Simulation summary

DFT-PBEsol gives Ga3PAs2 (#119) an enthalpy of formation of -0.34 eV/atom.
DFT (LDA) predicts that ordered Si1.5Ge0.5C (#156) has an enthalpy of formation of 0.18 eV/atom.
DFT (LDA) gives MoReS4 (P-6m2) (remark: doubtful: it includes the strain energy of another functional's geometry) an enthalpy of formation of -0.76 eV/atom.
PW91 predicts that KBaI3 (P4/mbm) has an enthalpy of formation of -1.90 eV/atom.
DFT-PBEsol predicts that K3Ta2NbSe9 (#123) has an enthalpy of formation of -0.76 eV/atom.
PW91 predicts that Fe7PtPd6 (#123) (remark: doubtful: it includes the strain energy of another functional's geometry) has an enthalpy of formation of -0.09 eV/atom.
vdW-DF-cx predicts that W4Ta3 (#107) (remark: doubtful: it includes the strain energy of another functional's geometry) has an enthalpy of formation of 0.29 eV/atom.
PET-OMat-S (machine-learned potential) predicts that Ga2NAs (#115) has an enthalpy of formation of -0.16 eV/atom.
DFT-PBE predicts that NiIn2 (P-3m1) has an enthalpy of formation of 0.08 eV/atom.
DFT-PBEsol gives MnNiTi2O6 (#146) (remark: not the ground state) an enthalpy of formation of -2.32 eV/atom.
SevenNet-l3i5 (machine-learned potential) predicts that SbTaBi2Br2 (#187) (remark: doubtful: it includes the strain energy of another functional's geometry) has an enthalpy of formation of 0.03 eV/atom.
BLYP predicts that Al5YN6 (#123) (remark: doubtful: it includes the strain energy of another functional's geometry) has an enthalpy of formation of -1.30 eV/atom.